Computed values

magnesium niobium oxide (Mg3Nb2O8) [C2/m]
functional: r²SCAN
bulk elastic modulus: 118 GPa

ZnSc2Se4 [Pnma]
functional: r2SCAN+rVV10
formation energy: -1.61 eV per atom

Re6RuCN2 [P-6m2]
functional: r²SCAN
theoretical density: 17.89 g/cm3
cohesive energy (E_coh): 6.92 eV per atom
N(EF): 0.33 per eV per atom

scandium gallium sulfide (ScGaS3) [P3c1]
functional: r2SCAN+rVV10
formation energy: -1.48 eV per atom

Al2SiS2 [R-3m]
functional: r2SCAN+D4
formation energy with respect to competing phases: 40 meV per atom

Lu2SnS4 [P41212]
functional: r²SCAN
theoretical energy band gap: 1.72 eV

yttrium rhodium silicide (Y2Rh2Si) [C2/c], (110) surface plane
functional: r²SCAN
vacuum work function: 2.76 eV

cesium silver telluride (CsAg2Te2) [P4/nmm]
functional: r²SCAN
theoretical density: 6.60 g/cm3
formation energy with respect to competing phases: 47 meV per atom
N(EF): 0.18 per eV per atom